With MACE-MPA-0 (machine-learned potential), we obtain for orthorhombic CsKPt2O4 (space group Amm2) (remark: doubtful: it relaxed to a cell whose proportions differ from the given one's by over 8%) a polycrystalline shear modulus in the Voigt-Reuss-Hill approximation of 12.08 GPa, a VRH-averaged elastic modulus E of 32.51 GPa, an isotropic Poisson ratio (VRH) of 0.345, a polycrystalline longitudinal sound velocity of 2.960 km/s, an aggregate shear-wave velocity VS of 1.440 km/s and a θD from elastic constants of 171.1 K.
With GGA-PBEsol, we obtain for a (001) film of Ta2Rh2In (approximately 8 Å thick, indexed in the ordered unit cell, with Nb on the outermost Ta sites) an electronic density of states near the Fermi level (within about 0.2 eV) of 1.050 states/eV per atom.